Task: estimate the r²SCAN molecular dynamics result for the recoil ejection of HfCl from the surface of reconstructed clean m-HfO2(001) surface, subsequently with O exchanged for 2 Cl (2.8 per nm²) (Hf at z_top − 3.62 Å (z_top = highest atom), HfCl kicked as one unit along the outward normal with its shared ligands, bonded to the surface via 5 Hf-O, 1 Hf-Cl and 1 Cl-Hf, A = 1.06 nm², T = 0 K, 25.31 eV recoil, single trajectory, fragment = kicked atoms + ligands that went with them − any that came off).
Answer: height gained by the departing fragment at t = 244.41 fs 6.51 Å